Simulation summary

crystal; symmetry; system; functional; remark; surface energy [J/m2]
orthorhombic W2VTiN2; Imm2; (100) slab, 6.3-Å-thick slab; r2SCAN+rVV10; doubtful: it includes the strain energy of another functional's geometry; 2.40
orthorhombic Ga4InAs3Sb2; Imm2; (010) slab, 6.4-Å-thick slab; DFT-PBE; -; 0.50
monoclinic Al3GaS6; Cm; (010) slab, 3.6-Å-thick slab; PET-MAD-S 1.6 (machine-learned potential); -; 0.46
Pb3SSeTe; P3m1; (11-20) surface, 8.6 Å film; DFT-PBEsol; doubtful: it includes the strain energy of another functional's geometry; 0.37
orthorhombic Sn8AuPd; C222; (100) slab, 9.9-Å-thick slab; MACE-MPA-0 (machine-learned potential); -; 0.50
tetragonal Mo2Ti2CN; I-4m2; (100) slab, 8.4-Å-thick slab; DFT (LDA); doubtful: it includes the strain energy of another functional's geometry; 2.45
Nb2WCN2; P3m1; (11-20) surface, 4.4 Å film; PET-OMAD-S (machine-learned potential); -; 3.10
Ga3Sc2AlN6; P31m; (10-10) surface, 9.9 Å film; DFT-PBEsol; -; 1.55